Computed values

We ran PBEsol+U on RbNiO₆I (space group P312) and found that its me* is 2.81 m0.

When Sc₆GeC (space group P2/m) is calculated with GGA-PBEsol (remark: doubtful: the average over energy may be far from the value at the Fermi level itself, and can even change the other way), the density of states within about 0.2 eV of the Fermi energy is 1.251 states/eV per atom.

We ran HSE06 on Fe₂Al₉ (space group P2₁/c) (remark: doubtful: it includes the strain energy of another functional's geometry) and found that its enthalpy of formation is 0.0 eV/atom.

We ran r²SCAN+D3(BJ) on C₄H₅BrClN₃ (space group P1̄) (1.5 GPa) and found that its lowest optical-branch frequency at the BZ center (negative for an imaginary mode) is 57.93 cm-1.